According to HSE06 hybrid DFT, perovskite SrHfS₃ in Pnma has a calculated band gap of 2.32 eV. At the HSE06 hybrid DFT level, Th2Te3Se in P21/m shows a calculated band gap of 0.45 eV. At the r2SCAN meta-GGA level, K2Li2TlHg2VS8 in P222 shows a calculated band gap of 1.72 eV. At the HSE06 hybrid DFT level, RbYHf₂O₆ in P4/mmm shows a calculated band gap of 4.36 eV.